Calculated properties

CoPdSi₄ (space group No. 123)
functional: DFT (PBEsol)
density: 5.504 g/cm³
mean distance to the nearest neighbour: 2.337 Å
lattice constant a: 3.787 Å
lattice constant c: 5.840 Å
mean distance from the Pd site to its 8 nearest neighbours: 2.479 Å

Hf₂GeSiO₈ (space group No. 82)
functional: WC
mean electron effective mass: 1.21 m_e

Sn₂NbS₃Se₃ (space group No. 156)
functional: rev-vdW-DF2
formation energy: -0.58 eV/atom

Ti₃W₃ZrHfSi₈ (space group No. 25), (001) in-plane biaxial strain of +1.2%
functional: PET-OMAD-S (machine-learned potential)
volume: 15.4 Å³/atom